First-principles data

tetragonal MgY2 (space group P4/mmm)
functional: r²SCAN+SOC
calculated energy gap: 0.00 eV